Computed values

r²SCAN run on Ga impurity occupying Si site 10 in the amorphous Ni0.50Si0.50 contact film on Si (sample 3, neighbouring atoms: 7 Ni and 2 Si) finished: volume added by the dopant = 0.978 Å³, energy left once the dopant is taken out = 0.0010 eV, volume change left once the dopant is taken out, in size = 0.39 Å³
the mean of r2SCAN and BEEF-vdW run on oxygen on Sc(0001) at +2.2% strain finished: O adsorption energy at 1/4 ML = -6.58 eV, change in work function at 1/4 ML = 0.04 eV, energy of swapping the top two layers under oxygen = 0.00 eV/atom
PET-MAD (a learned potential) run on a (10-11) grain boundary in Ru with C in hole 2 and its roomy atom taken out finished: segregation energy per defect = -0.41 eV, excess volume = 1.26 Å
PET-MAD (a learned potential) run on C hopping along Ge(for Si⁰)-Si³⁺-O at a Si(110)/SiO2 interface, model A (entry 7: Si-Si 2.34 Å, Si-O-Si 131°) at -0.1% strain finished: formation energy relative to the atom in crystalline Si = 1.15 eV, energy change in the hop = 3.31 eV
LDA (CP2K, unrelaxed, basis: double-ζ polarised) run on a Σ13(510) grain boundary in Cu with O for its roomy atom and O for its tight atom finished: specific resistance = 0.9748 fΩ m²
PET-MAD (a learned potential, unrelaxed) run on antimony dopant replacing silicon at site 1 of atomic plane 1 (coordinated by 4 Si) at the interface between silicon and amorphous Ni0.50Si0.50, sample 3 finished: segregation energy from the bulk = -0.538 eV
PET-MAD (a learned potential) run on Pt/V/Al(111) surface (one Pt layer) with adsorbed oxygen finished: O adsorption energy at 1/4 ML = -0.78 eV, O adsorption energy from 1/4 to 1/2 ML = -0.408 eV, O adsorption energy from 1/2 to 1 ML = 0.759 eV, upright O vibration at 1/4 ML = 372 cm⁻¹
PET-MAD (a learned potential, unrelaxed) run on S for Si in the film (site 5, with 8 Ti and 1 Si as neighbours) at a contact of amorphous Ti0.50Si0.50 on Si, sample 3 finished: segregation energy from the bulk = -1.85 eV
PET-MAD (a learned potential) run on N hopping along Si¹⁺-B(for O)-Si³⁺ at a Si(001)/SiO2 interface, model B (across 31: Si-O-Si 167°) at +8.5% strain finished: energy change in the hop = -0.784 eV, migration barrier = 2.75 eV
PET-MAD (a learned potential) run on Σ17(410) rhodium grain boundary finished: boundary energy = 1.52 J/m², excess volume = 0.306 Å
r2SCAN (VASP, on a learned potential's structure, mesh ang: 24) run on Σ19(116) grain boundary in Cu with C at interstitial site 1 and substitutional C at the loose site finished: segregation energy per defect = -1.50 eV, boundary energy = -0.396 J/m²
r2SCAN (VASP, relaxed, spin orbit: False) run on B_Si defect coordinated to 2 Pt and 2 Si at site 1 in plane 1 of Si/a-Pt0.50Si0.50 junction sample 2 finished: segregation energy from the bulk = -0.0314 eV, shift of the electron barrier = 0.0705 eV, volume added by the dopant = -13.9 Å³
r²SCAN run on Cu Σ3(111) grain boundary with a vacancy at the loose site and substitutional S at the tight site (3-fold supercell) finished: segregation energy per defect = -0.229 eV, boundary energy = 0.722 J/m², excess volume = 1.43 Å, specific resistance = 1.138 fΩ m²
HSE06 (CP2K, on a learned potential's structure) run on oxygen diffusion via Si⁰–Si²⁺–O in Si(001)/SiO2 interface model B (entry 35, d(Si–Si) = 2.42 Å, ∠Si–O–Si = 145°) for charge q = +1 finished: formation energy relative to the atom in crystalline Si and a host with the same charge = -1.72 eV, migration barrier = 6.13 eV
r2SCAN (VASP, relaxed) run on gallium dopant replacing silicon at site 1 of atomic plane 3 (coordinated by 4 Si) at the interface between silicon and amorphous Ti0.50Si0.50, sample 17 finished: segregation energy from the bulk = -0.429 eV, shift of the electron barrier = 0.415 eV, volume added by the dopant = -0.212 Å³
HSE06 + SOC run on indium dopant replacing silicon at site 2 of atomic plane 2 (coordinated by 4 Si) at the interface between silicon and amorphous Ti0.33Si0.67, sample 4 finished: segregation energy from the bulk = -0.857 eV, shift of the electron barrier = 0.292 eV